{"compound": "Fe2GeSi", "space_group": "P4/mmm, tetragonal", "system": "(1 0 3) surface plane, spin polarization neglected", "method": "DFT-PBEsol", "surface energy σ [J m⁻²]": 1.81}
{"compound": "BaAuSn3", "space_group": "I4mm", "system": "neutral Sn vacancy, Sn-rich", "method": "DFT (LDA)", "formation energy [eV]": 1.13}
{"compound": "La5Ru19Sb12", "space_group": "P-62m", "method": "DFT-r2SCAN", "ΔE_f [eV/atom]": -0.33}
{"compound": "ReCr7N16", "space_group": "P-6m2, hexagonal", "method": "DFT-r2SCAN", "shear modulus μ [GPa]": 228, "elastic modulus [GPa]": 546}
{"compound": "InTa3", "space_group": "Pm-3n, cubic", "method": "DFT-r2SCAN", "net magnetic moment μ [Bohr magnetons per atom]": 0.00}
{"compound": "PdAg2P2O7", "space_group": "C2/c, monoclinic", "method": "DFT-HSE06", "calculated VBM–CBM gap [eV]": 3.21}
{"compound": "Nb2OF8", "space_group": "P2/c", "method": "DFT-r2SCAN", "cell volume per atom [Å^3/atom]": 15.9}
{"compound": "RuMg2Dy", "space_group": "Pnma, orthorhombic", "system": "(0 1 0) surface plane", "method": "the study of adsorption in HSE06 (starting from r2SCAN's structures)", "E_ads(H) from HSE06 [eV]": -0.91, "E_ads(N) from HSE06 [eV]": -0.81, "HSE06 adsorption energy of H relative to that of N [eV]": -0.096}